Task: estimate the PW6B95-D3(BJ)//ωB97X-D3(BJ) result for the post-reaction adduct of Co(acetylacetonate)2 + BCl3 → Co(acetylacetonate)Cl + BCl2OC(CH3)(CHC(CH3)(O)) in the gas phase (quartet; acac: acetylacetonate) (remark: not checked against measurements).
Answer: ΔH_298 with respect to the isolated reactants -145.7 kJ mol⁻¹

Q: What does ωB97M-V//ωB97X-D3(BJ) give for an intermediate of the gas-phase ligand exchange NbF5 + In(CH3)3 → Nb(CH3)F4 + In(CH3)2F (singlet, with both the old and the new bonds) (remark: not checked against measurements)?
A: The ΔH_298 with respect to the isolated reactants is -60.0 kJ mol⁻¹.

Q: What does ωB97M-V//ωB97X-D3(BJ) give for the WOCl4···HCOOH reactant complex on the gas-phase addition pathway to W(HCOO)(OH)Cl4 (singlet) (remark: not checked against measurements)?
A: The ΔH_298 with respect to the isolated reactants is -71.2 kJ mol⁻¹.

Q: What does ωB97M-V//ωB97X-D3(BJ) give for the reactant complex of the gas-phase abstraction Rh(Me-amd)(CO)2 + Cl → Rh(CH3NC(CH2)NCH3)(CO)2 + HCl (doublet; Me-amd: N,N'-dimethylacetamidinate) (remark: not checked against measurements)?
A: The ΔH_298 with respect to the isolated reactants is -185.2 kJ mol⁻¹.